Computed values

At the DFT-r2SCAN level, tetragonal TaAuAl2 (#123) shows a calculated band gap with SOC of 0.00 eV.
At the DFT-r2SCAN level, orthorhombic Li2LaTcN4 (#31) shows an Eg (r2SCAN, no SOC) of 2.20 eV.
According to r2SCAN+U, monoclinic La2AcPuO8 (#10) has a volume per atom of 15.2 Å3/atom.
At the DFT-r2SCAN level, tetragonal RaSr3Ti4O12 (#123) shows a m* of holes parallel to the (001) plane of 2.1 m_0 and an effective mass of holes in the c direction of 2.5 m_0.